Simulation summary

At the GGA-PBE level, the point defect V_Zn⁰ in N2SnZn [R3m, No. 160] (supercell of 28 atoms) shows a calculated gap between filled and empty levels of 0.000 eV and a calculated widest gap near the Fermi level of 0.202 eV.

At the GGA-PBE level, the (111) surface of NiSi2 [Fm-3m] (15.7 Å film) shows a mean distance to the nearest neighbour of 2.340 Å, a distance between the film's outermost nuclei of 13.93 Å and a shortest distance between two atoms of 2.320 Å.

According to GGA-PBEsol, a (100) slab of ordered Ge0.5Si0.5O2 [Cmmm, No. 65] (12.1 Å thick film) has a mean distance to the nearest neighbour of 1.771 Å, a distance between the film's outermost nuclei of 11.75 Å and a shortest distance between two atoms of 1.688 Å.

According to PBE+D3(BJ), a sheet of MoSeTe [R3m] (2 layers) (remark: doubtful) has an ionization potential of 5.36 eV.

According to GGA-PBEsol, the point defect Zn_In in C3InNb4 [P6_3/mmc, No. 194] (16.7% Zn-doped) has a density of states within about 0.4 eV of the Fermi level of 0.246 states/eV per atom.

At the HSE06@PBE level, CdHgTe3Zn [Imm2, No. 44] shows a calculated smallest direct gap of 1.054 eV.

According to GGA-PBE, a (010) slab of Ge3STe2 [Cm, No. 8] (4.0 Å thick film) has an electron affinity of 3.82 eV.

According to GGA-PBE, AgGa2Ta [Fmmm, No. 69] has a volume of 17.1 Å³/atom.

According to TPSS, a sheet of SnZnTe2 [R3m] (1 layer) has a calculated smallest direct gap of 1.257 eV.

At the GGA-PBE level, the (010) surface of lautite (CuAsS) [Pnma] (5.6 Å film) shows a calculated smallest direct gap of 0.958 eV.

At the GGA-PBE level, a neutral Zn vacancy in Y2PtZn [P4/mmm] (32-atom cell) shows a density of states within about 0.4 eV of the Fermi level of 0.666 states/eV per atom.

At the GGA-PBE level, a neutral Be interstitial in CdBe3S3Se [P3m1] (32-atom cell) shows a calculated widest gap near the Fermi level of 1.149 eV and a calculated gap between filled and empty levels of 0.444 eV.

At the HSE06 level, ordered W0.75Mo0.25O3 [P4mm, No. 99] shows a calculated widest gap near the Fermi level of 1.071 eV and a calculated gap between filled and empty levels of 1.071 eV.

At the revTPSS level, a 2D slab of bulk Janus 3R-MoSSe (1 monolayer) (remark: doubtful: it includes the strain energy of another functional's geometry) shows a formation energy of -0.80 eV/atom.

At the PBEsol+D3 level, the point defect V_S⁰ in GaS [R-3m, No. 166] (biaxially strained by +2.4% in the (0001) plane, supercell of 52 atoms, sulfur-rich) (remark: doubtful: it includes the strain energy of another functional's geometry) shows a formation energy of 3.46 eV.

According to PW91, ordered In0.5GaAl0.5O3 [Cm, No. 8] has a calculated widest gap near the Fermi level of 1.845 eV and a calculated gap between filled and empty levels of 1.845 eV.

At the GGA-PBEsol level, the point defect V_Ti⁰ in ordered Hf0.8Ti0.2C [R-3m, No. 166] (vs. pure elements, 40 atoms/cell) shows a formation energy of 9.37 eV.

According to r²SCAN, GeSi9Sn2 [P31m, No. 157] has a bulk modulus of 81 GPa.

According to PET-OMat-S (machine-learned potential), the point defect Bi_Ti (site 1 of 2) in ordered Hf0.25Ti0.75N [Cmmm, No. 65] (sublattice concentration 1/12) has a substitution energy of 8.03 eV.

At the PBE+D3(BJ) level, a 2D slab of ordered GaTe0.5Se0.5 [R3m, No. 160] (1 monolayer) shows a formation energy of -0.34 eV/atom.

At the MS2 level, a (100) slab of FeSeTe [Pmn2_1, No. 31] (3.8 Å thick film) (remark: doubtful) shows a work function of 5.04 eV.

At the rSCAN level, a (110) slab of B6Ca [Pm-3m, No. 221] (11.7 Å thick film) shows a work function of 5.24 eV. When B6Ca (Pm-3m) is measured, the work function is 2.86 eV (Richardson constant 2.6 A/cm2K2).

According to GGA-PBEsol, a (11-20) slab of BiIn2P [R3m, No. 160] (4.4 Å thick film) has a surface energy of 0.32 J/m2.

According to GGA-PBE, the point defect V_C⁰ in C2Na2Pd [P-3m1, No. 164] (supercell of 30 atoms) has a net spin moment of the cell of 2 μB and a largest spin moment on one atom of 0.923 μB.